DFT results

According to HISS, NbZr3C4 (Pmmm) (lattice parameters set to NbTi3C4 values) has a density of states within about 0.2 eV of the Fermi energy of 0.147 states/eV per atom.